Q: What does rev-vdW-DF2//r²SCAN+rVV10 give for H-terminated 4H-SiC(000-1) (one H per top C) with 3.1 H per nm² replaced by I (0.98 nm² cell) (remark: on the hexagonally stacked one of this polytype's two terraces; r2SCAN+rVV10 missed its lab check on level shifts)?
A: The ΔV_vac relative to the unmodified surface, referenced to the bulk-like potential in the slab interior is 0.98 eV.

Q: What does RPBE//r²SCAN+rVV10 give for initially bare α-Al2O3(1-102), after adsorbing 1.6 HBr per nm² (1.22 nm² cell)?
A: The ΔV_vac relative to the unmodified surface, referenced to the bulk-like potential in the slab interior is 0.98 eV.

Q: What does rev-vdW-DF2//r²SCAN+rVV10 give for partially I-substituted Si(110):H (one H per top Si atom, 9.6 H nm⁻² exchanged for I) (1.25 nm² cell) (remark: a rebuilt layer, which a real surface needn't reach; r2SCAN+rVV10 missed its lab check on level shifts)?
A: The ΔV_vac relative to the unmodified surface, referenced to the bulk-like potential in the slab interior is 0.55 eV.

Q: What does HSE06//r²SCAN+rVV10 give for initially bare α-quartz SiO2(0001), closed by siloxane bridges, after replacing 3.5 O per nm² by S (1.44 nm² cell)?
A: The ΔV_vac relative to the unmodified surface, referenced to the bulk-like potential in the slab interior is -0.06 eV.

Q: What does RPBE//r²SCAN+rVV10 give for a rearranged form of bare β-Si3N4(0001), after replacing 2.0 N per nm² by 3 Br each (1.50 nm² cell) (remark: a rebuilt layer, which a real surface needn't reach)?
A: The ΔV_vac relative to the unmodified surface, referenced to the bulk-like potential in the slab interior is 0.25 eV.

Task: estimate the r²SCAN+rVV10 result for initially bare MgO(100), after replacing 2.8 O per nm² by S (1.41 nm² cell).
Answer: ΔV_vac relative to the unmodified surface, referenced to the bulk-like potential in the slab interior 1.82 eV

Task: estimate the RPBE//r²SCAN+rVV10 result for HBr-covered tetragonal SrTiO3(001), SrO-terminated, at 9.9 HBr per nm², starting from the bare surface (1.21 nm² cell) (remark: a lower structure may exist; a rebuilt layer, which a real surface needn't reach).
Answer: ΔV_vac relative to the unmodified surface, referenced to the bulk-like potential in the slab interior 4.38 eV

Task: estimate the rev-vdW-DF2//r²SCAN+rVV10 result for Cl-terminated Ge(111) (one Cl per top Ge atom) with 4.8 Cl per nm² additionally adsorbed (1.25 nm² cell) (remark: a rebuilt layer, which a real surface needn't reach; r2SCAN+rVV10 missed its lab check on level shifts).
Answer: ΔV_vac relative to the unmodified surface, referenced to the bulk-like potential in the slab interior 0.02 eV

Task: estimate the RPBE//r²SCAN+rVV10 result for AlN(10-10) terminated by one F per top Al and one H per top N, with 2.2 N/nm² substituted by 3 F apiece (0.93 nm² cell) (remark: a rebuilt layer, which a real surface needn't reach).
Answer: ΔV_vac relative to the unmodified surface, referenced to the bulk-like potential in the slab interior 0.26 eV